* elemental silicon, Na-Pt pair (Na_i–Pt_Si), charge 0, spin 1/2, about C1 symmetry, nucleus: Si with 4 Si at 2.35 to 2.50 Å and 1 Na at 2.74 Å, 3.89 Å from the atom with the most spin: HSE06 (remark: the ground state is unsure; the isotropic part lacks core polarization) isotropic part of the ²⁹Si hyperfine tensor -28.7 MHz, ²⁹Si anisotropic hyperfine parameter b (with A∥ = a + 2b) -3.88 MHz
* aqueous-phase Si–H hydrolysis by H2O in the SiH(SiH3)2-H cluster model of Si, pure water, 6 explicit water molecules added, via the associative pathway: ωB97M-V/SMD//B3LYP-D4 (remark: this method missed its lab check) maximum Gibbs energy rise from the reactants or any minimum to a later transition state at 25 °C 115.8 kJ mol⁻¹, log10 of the per-bond transition state theory rate in s⁻¹ at 25 °C in pure H2O -7.5
* C-type scandium(III) oxide, substitutional N on the O site, N↑ − N↓ equivalent to 2 μB at q = +3 and 1 μB at q = +2: r²SCAN (remark: one charge is never the lowest (negative U); such values missed their lab check) 1D effective phonon energy ħΩ, charge +3, +3/+2 CCD 49 meV, relaxation energy in charge state +2, from the equilibrium geometry of charge state +3 1.21 eV, dimensionless Huang–Rhys coupling constant S for the defect relaxing in charge state +2 from its charge +3 geometry 22, 1D effective phonon energy ħΩ, charge +2, +3/+2 CCD 50 meV, emission bandwidth at 0 K for electron capture by a center of charge +3 0.63 eV
* ordered Ga0.75Al0.25P (P-43m, No. 215), Zn interstitial, atomically ordered alloy, each species in equilibrium with its pure elemental phase: r2SCAN with HSE06 band edges (remark: a lower state may be missing; not checked against measurements) formation energy with the Fermi level at midgap 2.62 eV, thermodynamically stable charge state at E_F = E_VBM + E_g/2 2 e
* β-phase Si3N4 (0001) surface functionalized with NH2 at 6.0 groups/nm² and NH at 6.0 groups/nm², etch step (*N)2(*NH)Si(OCH3) + H2O(g) → (*N)2(*NH)Si(OH) + CH3OH(g) (H2O replacing OCH3), supercell cross-section 1.50 nm²: r2SCAN+rVV10 (remark: not checked against measurements) reactant adsorption energy (negative if bound) -0.53 eV, reaction energy from separated reactants to separated products -0.21 eV, ΔE (separated reactants → adsorbed products) -0.83 eV, E_des of the gaseous product 0.62 eV
* otherwise clean Ge(001)-(2×1) with the first atom dimerised to one P atom, reaction Cl* + H* → HCl(g) (recombinative desorption) at neighbouring atoms of two dimers in one row (Ge-Cl and Ge-H), periodic surface cell, 2.56 nm²: RPBE//r2SCAN+rVV10 (remark: r2SCAN+rVV10 missed its lab check on barriers) activation energy barrier (E_a) 1.65 eV, activation energy of the reverse reaction starting from the adsorbed products 0.20 eV, overall energy barrier including desorption (largest rise from any state to a later one) 1.65 eV
* layered hexagonal phase of AlN containing gallium at 8.33% and lutetium at 8.33% of the cation sites, constrained to stay flat, 0 GPa, Al40Ga4Lu4N48 quasirandom supercell, single configuration: r2SCAN+rVV10 (remark: not checked against measurements) relative energy with respect to the wurtzite phase 234.4 meV per formula unit
* amorphous Ga-Zn mixed oxide with a molar Ga-to-Zn ratio of 2:1, O atom (bonded to 2 Ga and 1 Zn at 1.85 to 2.00 Å) (the higher in coupling of 2 such), no defects, quench #8: r²SCAN (remark: such values missed their lab check; a learned potential made the glass) ¹⁷O quadrupole coupling C_Q (eQV_zz/h) 5.92 MHz, η_Q 0.24